Simulation summary

r²SCAN+rVV10//rev-vdW-DF2 gives the elementary step SiI₂OH* + * → SiIOH* + I* on Mo₃Si(110) with Si termination (remark: not checked against measurements) a reaction energy with each species adsorbed separately of 0.07 eV.

HSE06-D3(BJ)//r²SCAN+rVV10 gives the reaction O-H* + MoOCl4 → O-MoCl4(OH)* on a-SiO₂ with a surface OH coverage of 4.1 per nm² (1.45 nm² cell) (remark: not checked against measurements; one patch of a glass that a learned potential made; the product is barely a minimum; the slab has a lower form) a ΔE, separated reactants → adsorbed products of 0.01 eV.

RPBE//rev-vdW-DF2 gives *CH₂CHCHCH₂O + *O → *CH₂CHCCH₂O + *OH on Ru(10-15) (remark: not checked against measurements) a reaction energy with each species adsorbed separately of 0.90 eV.

RPBE//rev-vdW-DF2 gives the reaction Mo((CH3)3CN)2(N(CH3)2)* → Mo((CH3)3CN)(N(CH3)2)* + (CH3)3CN* on Mo(321) (remark: this method puts whole depositions too far uphill; a ligand is bound by another atom than usual) a reaction energy with each species adsorbed separately of -1.18 eV.